compound	system	theory	remark	segregation energy from the same defect in bulk Al3Sc (negative if bound) [eV]
diffusion of the Sc vacancy along the coincidence interface of Al3Sc(111) with Ta-terminated WC-type TaN(0001)	matched at 1:4 surface cells, rotated by 0°, TaN strained by -1.6% and -1.6%	RPBE	the same calculation in r2SCAN missed its lab check; an idealized interface	0.25
diffusion of the interstitial H along the Σ5 (210)[001] symmetric tilt grain boundary in L12 Al3Sc	-	GGA-PBEsol	not checked against measurements	-0.45
diffusion of the Sc vacancy along the coincidence interface of Al3Sc(111) with Ti-terminated TiN(111)	matched at 1:4 surface cells, rotated by 0°, TiN strained by -3.4% and -3.4%	GGA-PBEsol	the same calculation in r2SCAN missed its lab check; an idealized interface	0.07
diffusion of the Sc self-interstitial along the coincidence interface of Al3Sc(111) with Si-terminated 3C-SiC(111)	matched at 4:13 surface cells, rotated by 13.9°, SiC strained by 4.1% and 4.1%	RPBE	the same calculation in r2SCAN missed its lab check; an idealized interface; the defect's lowest form includes an antisite, and might come apart	-2.16